DFT results

Within r2SCAN with HSE06 band edges, Ni at the Mg position in geikielite (MgTiO₃) (remark: further charges may be stable) is found to have a photoluminescence linewidth at 300 K for recombination of a conduction-band electron with the defect in charge state +1 of 0.65 eV.